Computed values

monoclinic Na2In2GeS6 in Cc
functional: r2SCAN+rVV10
shear modulus of elasticity: 11 GPa
modulus of elasticity: 28 GPa

tetragonal ZnAu2O4 (0 0 1) in I41/amd
functional: r2SCAN+U
ionization potential: 6.51 eV

Sr4Cd2N in I41/amd
functional: r2SCAN
theoretical density: 4.57 g cm⁻³
energy above the convex hull of competing phases: 28 meV atom⁻¹
cohesive energy (E_coh): 2.47 eV atom⁻¹
DOS(EF): 0.46 per eV per atom

NiGaGe in F-43m, (100) surface, no spin
functional: r2SCAN
work function φ: 4.47 eV